First-principles data

C₆H₁₄Cl₂Na₂O₉S₂ (C2/c, monoclinic) was studied in r2SCAN+rVV10, where its calculated layer band gap equals 5.70 eV and its calculated layer least direct gap equals 5.70 eV.